formula  symmetry  case  method  result
ordered Zn2Ge0.5Si0.5O4  I-4  -  r²SCAN  ΔEf -2.02 eV atom⁻¹
Mo5Ag2  Fmmm  -0.75% biaxial strain in the (001) plane  EAM (force field)  average volume per atom 16.2 Å³ per atom